Computed values

Formula & Symmetry & Case & Functional & Calculated Eg [eV] \\
\hline
ordered Sn0.5Si0.5O2 & Cmmm & -0.8% uniaxial strain along [100] & DFT (r2SCAN) & 3.06 \\
potassium lanthanum titanium oxide (KLaTi2O6) & Amm2 & at 4 GPa & HSEsol & 3.27 \\
Ag-Au-Bi compound Ag2AuBi & F-43m & - & DFT (r2SCAN) & 0.00 \\
Mn-Co compound MnCo3 & P2/m & - & DFT-PBEsol & 0.00 \\